DFT results

ωB97M-V//ωB97X-D3(BJ) run on the gas-phase dissociation TaCl2(OH)⁺ → TaCl2 + OH⁺ (remark: not checked against measurements; a ground state's spin is unsure) finished: reaction energy for dissociation at 0 K = 11.28 eV
ωB97M-V//ωB97X-D3(BJ) run on InCl2⁺ formation via neutral loss of NSi2H6 from InCl2(NSi2H6)⁺ in the gas phase (remark: not checked against measurements; the ion is at best metastable) finished: reaction energy for dissociation at 0 K = 2.16 eV
ωB97M-V//ωB97X-D3(BJ) run on gas-phase cleavage of the parent ion ZnH(NH2)⁺ into the fragment ion Zn(NH2)⁺ and atomic H (remark: not checked against measurements) finished: reaction energy for dissociation at 0 K = 2.53 eV
ωB97M-V//ωB97X-D3(BJ) run on the gas-phase dissociation RhMe⁺ → Rh⁺ + CH3 (remark: not checked against measurements; an atom's spin-orbit lowering may be too small) finished: reaction energy for dissociation at 0 K = 1.87 eV
ωB97M-V//ωB97X-D3(BJ) run on the gas-phase dissociation TaCl3(OiPr)⁻ → TaCl3⁻ + OiPr (remark: not checked against measurements; spin-contaminated; a ground state's spin is unsure) finished: reaction energy for dissociation at 0 K = 4.86 eV
ωB97M-V//ωB97X-D3(BJ) run on dissociation of MnH(CO)4⁺ into MnH(CO)3 and CO⁺ in the gas phase (remark: not checked against measurements; the double hybrid and the other functionals disagree; far from the other functionals; a ground state's spin is unsure) finished: reaction energy for dissociation at 0 K = 7.88 eV
ωB97M-V//ωB97X-D3(BJ) run on gas-phase cleavage of the parent ion WO(NH2)⁺ into the fragment ion W(NH2)⁺ and atomic O (remark: not checked against measurements; a ground state's spin is unsure) finished: reaction energy for dissociation at 0 K = 6.46 eV
ωB97M-V//ωB97X-D3(BJ) run on the gas-phase dissociation HCHO⁺ → HCO⁺ + H (remark: not checked against measurements) finished: reaction energy for dissociation at 0 K = 1.16 eV
ωB97M-V//ωB97X-D3(BJ) run on gas-phase dissociation HfF(NMe2)2⁺ → Hf(NMe2)2 + F⁺ (remark: not checked against measurements) finished: reaction energy for dissociation at 0 K = 18.12 eV
ωB97M-V//ωB97X-D3(BJ) run on gas-phase dissociation Si(vinyl)F⁻ → Si(vinyl)⁻ + F (remark: not checked against measurements) finished: reaction energy for dissociation at 0 K = 6.00 eV
ωB97M-V//ωB97X-D3(BJ) run on neutral loss of BaI from rearranged gaseous BaI2⁺ yielding I⁺ (remark: not checked against measurements) finished: reaction energy for dissociation at 0 K = 6.32 eV
ωB97M-V//ωB97X-D3(BJ) run on gas-phase dissociation SiH2MeCl⁻ → SiH2Cl⁻ + CH3 (remark: not checked against measurements; the ion is at best metastable) finished: reaction energy for dissociation at 0 K = 1.42 eV
ωB97M-V//ωB97X-D3(BJ) run on gas-phase dissociation TeMeBr⁻ → TeBr⁻ + CH3 (remark: not checked against measurements) finished: reaction energy for dissociation at 0 K = 1.48 eV
ωB97M-V//ωB97X-D3(BJ) run on the gas-phase dissociation Te(NH2)2⁺ → Te(NH2)⁺ + NH2 (remark: not checked against measurements; a ground state's spin is unsure) finished: reaction energy for dissociation at 0 K = 2.68 eV
ωB97M-V//ωB97X-D3(BJ) run on gas-phase dissociation GaMe2(hfac)⁺ → GaMe(hfac) + CH3⁺, hfac: hexafluoroacetylacetonato (remark: not checked against measurements) finished: reaction energy for dissociation at 0 K = 3.71 eV
ωB97M-V//ωB97X-D3(BJ) run on the gas-phase dissociation ZrF4(CO)⁺ (in loosely held pieces) → ZrF4⁺ + CO (remark: not checked against measurements; DFT may falsely share the charge between the ion's pieces) finished: reaction energy for dissociation at 0 K = 1.83 eV
ωB97M-V//ωB97X-D3(BJ) run on Pt(PF3)⁺ formation via neutral loss of PF3 from Pt(PF3)2⁺ in the gas phase (remark: not checked against measurements; far from the other functionals) finished: reaction energy for dissociation at 0 K = 1.92 eV
ωB97M-V//ωB97X-D3(BJ) run on the gas-phase dissociation SiF2(OiPr)⁻ → SiF(OiPr)⁻ + F (remark: not checked against measurements) finished: reaction energy for dissociation at 0 K = 6.59 eV
ωB97M-V//ωB97X-D3(BJ) run on anion dissociation (GeClBr⁻ → GeBr + Cl⁻, gas phase) (remark: not checked against measurements) finished: reaction energy for dissociation at 0 K = 1.96 eV
ωB97M-V//ωB97X-D3(BJ) run on the gas-phase dissociation In(NH3)⁺ → In⁺ + NH3 (remark: not checked against measurements) finished: reaction energy for dissociation at 0 K = 1.09 eV
ωB97M-V//ωB97X-D3(BJ) run on fragmentation of gaseous RhCl⁺ to Rh⁺ and neutral Cl (remark: not checked against measurements; an atom's spin-orbit lowering may be too small) finished: reaction energy for dissociation at 0 K = 1.82 eV
ωB97M-V//ωB97X-D3(BJ) run on W(OH)2⁺ formation via neutral loss of OH from W(OH)3⁺ in the gas phase (remark: not checked against measurements) finished: reaction energy for dissociation at 0 K = 5.09 eV
ωB97M-V//ωB97X-D3(BJ) run on gas-phase cleavage of the parent ion AlH2(OSiH3)⁺ into the fragment ion AlH(OSiH3)⁺ and atomic H (remark: not checked against measurements) finished: reaction energy for dissociation at 0 K = 0.19 eV
ωB97M-V//ωB97X-D3(BJ) run on the gas-phase dissociation TeOF2⁻ → TeF2 + O⁻ (remark: not checked against measurements) finished: reaction energy for dissociation at 0 K = 4.84 eV
ωB97M-V//ωB97X-D3(BJ) run on fragmentation pathway [SeHI]⁺ → SeH + [I]⁺ (gas phase) (remark: not checked against measurements) finished: reaction energy for dissociation at 0 K = 2.99 eV
ωB97M-V//ωB97X-D3(BJ) run on YHCl⁻ formation by gas-phase elimination of atomic Cl from YHCl2⁻ (remark: not checked against measurements) finished: reaction energy for dissociation at 0 K = 5.45 eV
ωB97M-V//ωB97X-D3(BJ) run on fragmentation of gaseous PtCl⁺ to Pt⁺ and neutral Cl (remark: not checked against measurements; includes a large, rough spin-orbit shift) finished: reaction energy for dissociation at 0 K = 2.50 eV
ωB97M-V//ωB97X-D3(BJ) run on dissociation of CF3SH⁺ into CF3 and SH⁺ in the gas phase, parent molecule: trifluoromethanethiol (remark: not checked against measurements) finished: reaction energy for dissociation at 0 K = 3.09 eV
ωB97M-V//ωB97X-D3(BJ) run on anion dissociation (BrF3⁻ → BrF2 + F⁻, gas phase) (remark: not checked against measurements) finished: reaction energy for dissociation at 0 K = 2.30 eV
ωB97M-V//ωB97X-D3(BJ) run on dissociation of HC3N⁺ into C2H and CN⁺ in the gas phase, parent molecule: cyanoacetylene (remark: not checked against measurements) finished: reaction energy for dissociation at 0 K = 9.36 eV
ωB97M-V//ωB97X-D3(BJ) run on gas-phase dissociation CF3C≡CH⁺ → CF3⁺ + C2H, parent molecule: 3,3,3-trifluoropropyne (remark: not checked against measurements) finished: reaction energy for dissociation at 0 K = 2.79 eV
ωB97M-V//ωB97X-D3(BJ) run on anion dissociation (TaOI2⁻ → TaI2 + O⁻, gas phase) (remark: not checked against measurements; a ground state's spin is unsure) finished: reaction energy for dissociation at 0 K = 8.69 eV